Pca2₁ HfO$_{2}$ with 3.12% Co on cation sites, compensated by vacancies on 1.56% of O sites, stress-free, one quasi-random Hf31CoO63 cell by r²SCAN+rVV10 -> volume per cation site 33.09 Å³, mean polar displacement of the anions from their fluorite sites 0.275 Å, net spin moment of the cell (from a start with parallel spins) 3 μB
the gas-phase reaction Ti(NMe2)(OiPr)3 → Ti(OiPr)3 + NMe2 by ωB97M-V//PBE0-D3(BJ) (remark: not checked against measurements) -> bond dissociation enthalpy at 298 K 287.4 kJ/mol, Gibbs energy of reaction at 298 K and 1 bar 221 kJ/mol, Gibbs energy of reaction at 500 K and 1 bar 175 kJ/mol, Gibbs energy of reaction at 700 K and 1 bar 131 kJ/mol
MgNi$_{3}$B$_{2}$ (space group P6$_{4}$22), r2SCAN structure by LAK + Boltzmann transport with a constant mean free path (remark: the same calculation in r2SCAN missed its lab check; so anisotropic that a polycrystal's value can lie far from the mean) -> apparent carrier density from the size of the mean Hall coefficient at 295 K 0.575 ×10²² cm⁻³, Hall mobility at 295 K per nm of mean free path 2.57 cm²/(V s)
adlayer of iPr-amd on Al/Co-terminated CoAl(110), 1.6 nm² cell, iPr-amd: N,N'-diisopropylacetamidinate by rev-vdW-DF2 (remark: not checked against measurements; the program warned about an electronic state) -> mean formation energy per adsorbate (0.6 per nm², against CH4(g), NH3(g) and H2(g)) 5.13 eV
the gas-phase dissociation RuI → Ru + I by PBE0-D3(BJ)//ωB97X-D3(BJ) (remark: not checked against measurements; includes a large, rough spin-orbit shift; an atom's spin-orbit lowering may be too small) -> bond dissociation energy at 0 K 2.58 eV
aluminum (space group Fm-3m), substitutional Ti-P pair (both on Al sites), 108-site supercell, 4.18 Å apart, on lattice sites 3.99 Å apart, sharing 4 host neighbours by PBEsol on rescaled r²SCAN geometries (remark: the same calculation in r2SCAN missed its lab check on indium's pairs in Cu and Ag; takes r2SCAN's k-mesh correction, which is too large for this functional) -> binding energy (positive if they attract) 0.105 eV
LiHg$_{3}$ (space group P6$_{3}$/mmc), r2SCAN structure by r²SCAN + spin-orbit coupling -> mean Fermi velocity 11.0 ×10⁵ m/s
otherwise hydrogen-terminated Si(110) surface, band of the symmetric Si-Cl stretch of Cl bonded to Si (mixed with the Si-Si stretch of SiH bonded to two Cl and Si; one mode per cell) at the reacting site after the step SiH2Cl2(g) → SiHCl2* + H* (at two bonded surface atoms (bare Si and bare Si)), 1.3 nm² cell by rev-vdW-DF2 (remark: not checked against measurements; the product may have lower forms) -> infrared intensity (per cell, field normal to the surface) 27 km/mol
monoclinic hafnia, Ru substituting for Hf (Ru$_\text{Hf}$), net spin 2 μB at charge 0 and 1 μB at charge -1 by DD-r²SCAN (remark: from an extrapolated curve; such barriers missed their lab check, and real ones can be far lower) -> classical capture barrier from the configuration-coordinate curves (electron capture at charge 0) 1.93 eV
H$_{2}$O$_{2}$ adsorbed on the hydroxylated (110) surface of rutile SnO$_{2}$ carrying 4.7 terminal and 4.7 bridging OH per nm², coverage 0.78 per nm², intact by HSE06-D3//r²SCAN+rVV10 (remark: not checked against measurements; depends on the slab's thickness) -> adsorption energy (negative if bound) -0.62 eV
low-k organosilicate glass (SiCOH) with a 2:3 CH3:Si ratio (Si$_{27}$C$_{18}$O$_{45}$H$_{54}$ supercell), reaction Si-O + HF → Si-F + H-O of one molecule with one Si-O bond, at one 1.64 Å bond picked for a low product, with the attacked Si bonded to 3 O and 1 C, and the leaving O to 2 Si at an angle of 134° to the bond by r²SCAN+rVV10 (remark: barely checked against measurements; the glass is a bond-switching model; probably about 0.2 eV too low, to judge by coupled cluster on molecules) -> transition-state energy (relative to the free gas and the empty glass) 0.76 eV, activation barrier (from the molecule's lowest state beside the bond) 1.16 eV
gas-phase dissociation ZrCp(OH)2⁺ → ZrCp(OH) + OH⁺ by ωB97M-V//ωB97X-D3(BJ) (remark: not checked against measurements) -> dissociation energy at 0 K 12.57 eV
amorphous In-Ga-Zn-O (In:Ga:Zn = 1:2:1), O atom (neighbours Ga at 1.91 Å (which has 3 O), Zn at 1.97 Å (4 O), Zn at 2.04 Å (4 O), In at 2.47 Å (6 O); 3.07 Å from the defect) at an O vacancy (charge +1; the missing O was bonded to 1 In and 2 Ga; nearest metals Ga at 1.6 Å, Ga at 2.8 Å, In at 2.8 Å, In at 2.9 Å and Zn at 3.2 Å) by HSE06 on r²SCAN geometries (remark: a learned potential made the glass; this form is never the stable one in HSE06) -> net s spin on the atom (in its PAW sphere) 0.005 electrons, net p spin on the atom (in its PAW sphere) 0.050 electrons
MeCp adsorbed on Pt(111) by optB88-vdW//rev-vdW-DF2 (remark: the same calculation in rev-vdW-DF2 missed its lab check) -> formation energy (against CH4(g) and H2(g)) 4.47 eV
gas-phase dissociation InCl3(NHMe2)⁻ → InCl3⁻ + HNMe2 by ωB97M-V//ωB97X-D3(BJ) (remark: not checked against measurements) -> dissociation energy at 0 K 0.47 eV
4H-silicon carbide, O interstitial defect (O$_\text{i}$), 4H polytype, charge -2, no free-carrier scattering, 1e20 defects/cm³, averaged over directions by HSE06 (partly with r²SCAN force constants) + T-matrix and Boltzmann transport (remark: the same calculation in r2SCAN missed its lab check on dopants that give free carriers; the defect's scattering is probably a little low) -> lattice thermal conductivity at 300 K (with only the defect's force-constant change, as if it had no mass) 311 W/(m K)